{"compound": "m-zirconium dioxide", "system": "Cr substitutional on Zr, charge 0, spin 1, about C1 symmetry, nucleus: Cr with 6 O at 1.79 to 2.33 Å, part of the defect and with the most spin", "method": "HSE06", "remark": "transition-metal guests' couplings missed their lab check; the orbital term is left out, and may be large", "isotropic ⁵³Cr hyperfine coupling a [MHz]": 29.2, "axial ⁵³Cr hyperfine coupling b (A∥ = a + 2b) [MHz]": -12.7}
{"compound": "pristine TiN(100) surface", "system": "etch step *NH2 + *NH → *N + NH3(g) (NH3 forming from NH2 and a neighbouring NH; once the site has reacted with 3 HF), surface area of 1.16 nm² per cell", "method": "r2SCAN+rVV10", "remark": "the initial surface may have a lower form; the reference surface relaxed to a lower form; the saddle covers only a later part of the step", "zero-point correction to the activation barrier [eV]": -0.14}
{"compound": "SiH2CH3 adsorbed on Co/Si-terminated CoSi(100) precovered with 13.7 Si per nm²", "system": "1.17 nm² cell", "method": "RPBE//rev-vdW-DF2", "remark": "the same calculation in rev-vdW-DF2 missed its lab check on clean surfaces", "formation energy (against CH4(g), SiH4(g) and H2(g)) [eV]": -0.25, "change in adsorption energy from the clean surface (positive if weaker) [eV]": 0.00}
{"compound": "intermediate of the gas-phase reaction Mo(N(CH3)2)4 + cyclo[NHSiH2NHSiH2] → Mo(NHSiH2NHSiH2N(CH3)2)(N(CH3)2)3", "system": "singlet, with both the old and the new bonds; second reactant: a molecular model of a silazane ring of two Si; surface modeled: silicon nitride", "method": "ωB97X-D3(BJ)", "total Hirshfeld charge on the first reactant's atoms [e]": 0.28}
{"compound": "hydroxylated bixbyite In2O3(111) slab carrying 3.4 bridge-bonded OH per nm²", "system": "band of the skeletal bend at Mo bonded to Cl and three O (mixed with the skeletal bend at In bonded to six O; In-O stretch of O bonded to In and Mo; 2 modes per cell) at the reacting site after the step O-H* + MoO2Cl2 → O-MoO2Cl* + HCl, in-plane cell area of 1.8 nm²", "method": "rev-vdW-DF2", "remark": "such values missed their lab check in r2SCAN+rVV10; the product may have lower forms", "harmonic wavenumber (intensity-weighted mean) [cm-1]": 326}
{"compound": "the aqueous cleavage of the Si-N bond of SiF3-NHSi(CH3)3 (a cluster model of SiCN) by water (helped by H3PO4)", "system": "3 further explicit waters, etchant at 1 mol/L, an alternative to the lowest path found, associative path", "method": "r2SCAN-D4/SMD//B3LYP-D4", "remark": "this method missed its lab check; ωB97M-V's Si-N barriers are far below those from measured etch rates", "Gibbs energy barrier at 25 °C (largest rise from the reactants or any minimum reached first) [kJ/mol]": 53.5}
{"compound": "aluminum nitride", "system": "Si–Ti defect pair (Si_Al–Ti_Al), charge +1, spin 1/2, about C1 symmetry, nucleus: Al with 4 N at 1.88 to 1.90 Å, 3.02 Å from the atom with the most spin", "method": "r2SCAN on HSE06 geometries", "remark": "the isotropic part lacks core polarization", "isotropic ²⁷Al hyperfine coupling a [MHz]": 16.9, "axial ²⁷Al hyperfine coupling b (A∥ = a + 2b) [MHz]": 0.67}
{"compound": "germanium", "system": "vacancy–H defect pair (V_Ge–H_i), at the measured lattice, charge 0, spin 1/2, about Cs symmetry, nucleus: Ge with 3 Ge at 2.46 to 2.48 Å and 1 H at 2.75 Å, with the most spin", "method": "DD-PBE0 on HSE06 geometries", "remark": "probably depends on the cell's size; sensitive to the k-mesh", "net spin on the atom (in its Voronoi cell) [electrons]": 0.239}